Calculated properties

We ran r²SCAN+D3(BJ) on Si5C (No. 119) (under biaxial strain of +1.5% in the (001) plane) and found that its density of states within about 0.2 eV of the Fermi level is 0.026 states/eV per atom.
We ran HSE06 hybrid DFT on SrGeF6 (No. 225) and found that its bulk modulus is 53 GPa.
We ran r2SCAN meta-GGA on Zr2O (P-3m1) and found that its elastic Debye temperature is 494.8 K.
When Ca2ZnCdSi2 (C2/m) is calculated with optB88-vdW (remark: doubtful: it includes the strain energy of another functional's geometry), the energy of mixing from CaZnSi and CaCdSi in the P63/mmc structure is 7.201 meV/atom.
We ran PET-MAD-S 1.6 (machine-learned potential) on VTaN (No. 164) and found that its energy of formation is -0.9 eV per atom.
When Ag4Cu (Immm) is calculated with PET-MAD-S 1.6 (machine-learned potential), the energy of formation is 0.1 eV per atom.
We ran DFT-LDA on InRb2CsBrCl3 (No. 6) (remark: doubtful) and found that its hole mass (harmonic mean over directions) is 1.566 m_e.
We ran HSE06 hybrid DFT on Ge3Si2C3 (No. 42) and found that its volume is 13 Å³ per atom.
When Al2B2SbAs3 (No. 8) is calculated with DFT-LDA, the density of states within about 0.2 eV of the Fermi level is 0.083 states/eV per atom.
When CuCaTeF (No. 129) ((001) in-plane biaxial strain of +1.5%, no out-of-plane cell relaxation) is calculated with HSE06 hybrid DFT, the lowest optical phonon at the zone centre (negative if imaginary) is 45.85 cm⁻¹.
When VMo3N4 (P-6m2) is calculated with PET-OMat-S (machine-learned potential), the shear modulus (Hill average) is 220.7 GPa, the Young's modulus (Hill average) is 546.9 GPa, the elastic constant C11 is 596.4 GPa, the elastic constant C12 is 204.7 GPa, the elastic constant C13 is 197.2 GPa and the elastic constant C33 is 770.8 GPa.
We ran r2SCAN meta-GGA on BaSe3 (No. 113) (P = 0.5 GPa) (remark: without LO-TO splitting) and found that its top optical phonon is 255 cm⁻¹.
We ran HSE06 hybrid DFT on Zn3CdS2Se2 (No. 160) and found that its theoretical smallest direct gap is 1.790 eV, its hole mass (harmonic mean over directions) is 0.438 m_e, its shear modulus (Hill average) is 26.20 GPa, its Young's modulus (Hill average) is 69.00 GPa, its elastic constant C11 is 98.05 GPa and its elastic constant C12 is 45.72 GPa.
We ran HSE06 hybrid DFT on Cu3W (No. 221) (lattice parameters set to WRu3 values) and found that its theoretical band gap is 0.0 eV.
When Zn4BeSeTe4 (No. 44) ((001) in-plane biaxial strain of +1.5%, no out-of-plane cell relaxation) is calculated with r2SCAN meta-GGA (remark: without LO-TO splitting), the top optical phonon is 427 cm⁻¹.
We ran r2SCAN meta-GGA on In3P2As (No. 31) and found that its mean electron mass is 0.05 electron masses.
When CdZn3As4P4 (No. 1) is calculated with PET-MAD-S 1.6 (machine-learned potential), the bulk modulus is 48 GPa.
We ran optB88-vdW on ZrTaSnSe6 (P3m1) and found that its energy of formation is -0.8 eV per atom.
We ran WC on ScPbIO6 (P312) and found that its energy of formation is -1.5 eV per atom.
When T′-La2CuO4 (I4/mmm) (-1% biaxial strain in the (001) plane) is calculated with HSE06 hybrid DFT, the theoretical band gap is 0.0 eV.
When Cs3RbCu2P2 (Pm) is calculated with DFT (PBEsol), the mean electron mass is 0.38 electron masses.
We ran DFT (PBEsol) on Ni2CoFe (No. 123) (under biaxial strain of +1% in the (001) plane) (remark: without LO-TO splitting) and found that its top optical phonon is 281 cm⁻¹.
When LaInF6 (R-3) is calculated with DFT (PBEsol) (remark: doubtful), the volume is 21 Å³ per atom.
We ran MACE-MPA-0 (machine-learned potential) on Ni2PdGe (P4/mmm) and found that its volume is 13 Å³ per atom.
When Sn2BaO3 (No. 15) (strained +1.5% in shear between [001] and [010]) is calculated with r2SCAN meta-GGA, the lowest optical phonon at the zone centre (negative if imaginary) is 35.05 cm⁻¹, the mean electronic relative permittivity is 5.400 and the long-wavelength refractive index (mean over directions) is 2.324.
When VHf4S6Se4 (No. 156) is calculated with r²SCAN+D3(BJ), the energy of formation is -1.6 eV per atom.
When MgPtSn (F-43m) is calculated with MS1, the energy of formation is -0.8 eV per atom.
We ran HSEsol on VMo (No. 221) (remark: without LO-TO splitting) and found that its top optical phonon is 316 cm⁻¹.
When Ga2CaAs2 (No. 166) is calculated with r2SCAN meta-GGA, the shear modulus (Hill average) is 42.91 GPa, the Young's modulus (Hill average) is 104.8 GPa, the elastic constant C11 is 129.7 GPa, the elastic constant C12 is 28.19 GPa and the elastic constant C13 is 33.23 GPa.
When AlGa2InP4 (No. 111) (under biaxial strain of -0.5% in the (001) plane) is calculated with r2SCAN meta-GGA, the energy relative to the unstrained cell is 0.480 meV/atom and the mean in-plane stress, positive in tension is -0.670 GPa.
When VAlO4 (No. 216) is calculated with r²SCAN+D3(BJ)-ATM, the static permittivity is 4.
When Cd4ZnSTe4 (R3m) (-0.5% biaxial strain in the (11-20) plane) is calculated with r²SCAN0, the theoretical band gap is 2.1 eV.